Calculated properties

compound	symmetry	method	result
BaFePtO6	No. 163	MACE-MPA-0 (machine-learned potential)	atomic volume 15.4 Å³/atom
ordered Sn0.8Ge0.2S0.8Se1.2	No. 156	r2SCAN+D3(BJ)	CBM effective mass 0.54 mₑ